Computed values

We ran r2SCAN+rVV10 on RhCrTi2 (space group #123) and found that its calculated Eg is 0.0 eV.